## PtGaAlO5 in P-1
r²SCAN results
volume per atom: 9.7 Å³/atom